Simulation summary

compound, symmetry, case, method, remark, result
BaMgS2, R-3m, at the lattice parameters of SrMgS2, PBE, without LO-TO splitting, top optical phonon 291 cm-1
MgZn2HgSe4, Pmm2, -, PBE+D3(BJ), -, lowest optical phonon at the zone centre (negative if imaginary) 19.52 cm⁻¹
Ti4CN, I-4m2, -0.5% biaxial strain in the (001) plane, GFN1-xTB (tight binding), -, volume 12.4 Å³/atom
MoReS3Se, Pm, +2% (001) biaxial strain, PBE+D3(BJ), -, longest distance from S to its first shell of neighbours 2.461 Å; strain normal to the (001) plane -1.142 %